formula, symmetry, case, functional, remark, result
trigonal BaMnP₂Se₈, "P3̄, trigonal", -, r²SCAN+rVV10, -, highest spin magnetic moment among all atomic sites 3.416 Bohr magnetons
monoclinic NiCuS₄, "C2/c, monoclinic", -, r²SCAN+rVV10, -, mean density of states in a window of roughly ±0.4 eV centred on EF 0.491 states/eV per atom
CdHg4ZnS6, Cm, "(010) surface, 18.4 Å film", r²SCAN+SOC, -, ionisation energy 6.0 eV
CrMn2Ni, P4/mmm, "W substituting for Cr, 1 in 8", optB88-vdW, "doubtful: the average over energy may be far from the value at the Fermi level itself, and can even change the other way", spin polarisation of the electronic states near the Fermi level -30.60 %
Ti₆CuTe₂, -, "(101̄0) surface slab, about 12 Å thick (on the ordered crystal's own axes), with Zr for the outermost Ti", DFT-PBEsol, -, mean density of states in a window of roughly ±0.2 eV centred on EF 1.030 states/eV per atom; spin polarisation of the electronic states near the Fermi level -1.32 %; highest spin magnetic moment among all atomic sites 0.393 Bohr magnetons
HfTa2Nb2C5, R-3m, -, DFT-r2SCAN, -, lattice constant a 3.187 angstrom; cell parameter along the c axis 38.94 angstrom
monoclinic W₂P₃, "C2/m, monoclinic", "substitutional sulfur on the phosphorus site (S(P)) (site 1 of 3), 1 in 18", DFT-HSE06, -, mean density of states in a window of roughly ±0.4 eV centred on EF 0.248 states/eV per atom
Co3Al4, R-3m, "(0001) surface, 6.4 Å film", HSE03, -, calculated band-gap energy 0.0 eV
Mg2Cd3ZnS6, P3m1, "Ag substituting for Cd (site 1 of 3), 1 in 12", DFT-r2SCAN, -, ΔE_sub 2.3 eV
tetragonal Mg₄Zn₃O₇, "I4/mmm, tetragonal", "substitutional silver on the zinc site (Ag(Zn)) (site 2 of 2), 6.67% Ag", DFT-r2SCAN, -, lattice constant a 2.989 angstrom; cell parameter along the c axis 30.01 angstrom; average bond length at the dopant site (6 nearest neighbors) 2.265 angstrom; ΔV/V (per-atom volumes) 0.946 %
Cs3MnI5, I4/mcm, "neutral Cs vacancy (11-fold site), 36-atom cell", DFT-r2SCAN, -, net μ_spin per cell 19 Bohr magnetons; highest spin magnetic moment among all atomic sites 4.484 Bohr magnetons
monoclinic CsBC₄N₄, "C2/c, monoclinic", "substitutional cadmium on the boron site (Cd(B)), 1 in 4", r²SCAN+D3(BJ), doubtful: it includes the strain energy of another functional's geometry, ΔE_sub 5.3 eV
orthorhombic Cu₂GeS₂Se, "Imm2, orthorhombic", "(010) surface plane, 11.2 Å film", GAM, -, electron affinity χ 4.4 eV
orthorhombic HfZrPd₂Ge₂, "Pmn2₁, orthorhombic", -, r²SCAN+D3(BJ)+SOC, -, mixing energy relative to ZrPdGe and HfPdGe in the Pnma structure 0.369 meV per atom
cubic Fe₁₃Ge₃, "Pm3̄m, cubic", -, PBEsol+DMFT, -, largest lasting magnetic moment of any d shell in the paramagnetic regime 2.313 Bohr magnetons; largest instantaneous d-shell moment m_inst 2.575 Bohr magnetons
ZnFePO5, P-1, -, DFT-HSE06, doubtful, calculated maximum gap around the Fermi energy 3.403 eV
BaMgAuGa2, Imm2, "(100) surface, 8.9 Å film", DFT (LDA), -, work function 3.6 eV
tetragonal WZnAl₂, "I4̄m2, tetragonal", "(100) surface plane, 7.4 Å film", SCAN+rVV10, -, work function 4.4 eV
rhombohedral HfZr₂N, "R3̄m, rhombohedral", "(112̄0) surface plane, 8.0 Å film", DFT (LDA), -, work function 2.8 eV
monoclinic Ba₂Al, "C2/m, monoclinic", "(110) surface plane, 8.8 Å film", DFT-HSE06, doubtful: it includes the strain energy of another functional's geometry, surface energy per unit area 0.3 J/m2
Mn2CoAl3, P4/mmm, -, DFT-r2SCAN, -, lattice constant a 2.776 angstrom; cell parameter along the c axis 9.927 angstrom
cubic Ca₆ZrSe₈, "Fm3̄m, cubic", "neutral zirconium-on-calcium antisite defect (Zr(Ca)), 30-atom cell", DFT-r2SCAN, -, mean outward displacement of first-shell atoms from the defect site -0.108 angstrom; maximum host-atom displacement Δr_max 0.121 angstrom
trigonal Fe₄Co, "P3̄m1, trigonal", "(0001) surface plane, 19.2 Å film", HSE12, -, mean density of states in a window of roughly ±0.2 eV centred on EF 0.682 states/eV per atom
tetragonal RuIrCuAl, "P4mm, tetragonal", "(110) surface plane, 4.0 Å film", PBEsol+DMFT, -, largest lasting magnetic moment of any d shell in the paramagnetic regime 0.281 Bohr magnetons; largest instantaneous d-shell moment m_inst 1.546 Bohr magnetons; quasiparticle mass renormalization 1.140